With optB88-vdW//PBE0-D3(BJ), we obtain for the gas-phase reaction CoCp2 → Co + [CH]1[CH][CH][CH]([CH]2[CH][CH][CH][CH]2)[CH]1 (remark: the same calculation in ωB97M-V missed its lab check on main-group barriers; the saddle lies below the separated products; a ground state's spin is unsure; a bond opens before this saddle, over an unknown barrier; the products need a change of spin) an Eyring activation enthalpy at 298 K (single step) of 250.6 kJ/mol.
Calculations on the gas-phase insertion SiH3N(CH3)2 + SiF2 → CH3N(CH3)SiH2SiHF2 with PW6B95-D3(BJ)//ωB97X-D3(BJ) (remark: the same calculation in ωB97M-V missed its lab check on activation energies) yield an enthalpy of activation at 298 K (singlet pathway, from separated reactants) of 55.2 kJ/mol.
With ωB97M-V//PBE0-D3(BJ), we obtain for the gas-phase reaction Sr(OEt)2 → Sr(OH)(OEt) + C2H4 (remark: not checked against measurements) a one-step enthalpy of the transition state relative to the reactants at 298 K of 250.4 kJ/mol, a single-step barrier height in Gibbs free energy at 298 K and 1 bar of 252 kJ/mol, a single-step barrier height in Gibbs free energy at 500 K and 1 bar of 253 kJ/mol and a single-step barrier height in Gibbs free energy at 700 K and 1 bar of 255 kJ/mol.
Calculations on the gas-phase reaction WF4 + H2 → WHF3 + HF with ωB97M(2)//PBE0-D3(BJ) (remark: not checked against measurements; the products need a change of spin; oxidative addition wasn't searched) yield an enthalpy of activation, ΔH‡, at T = 298 K for a single step, with separated reactants as the zero of enthalpy of 138.0 kJ/mol.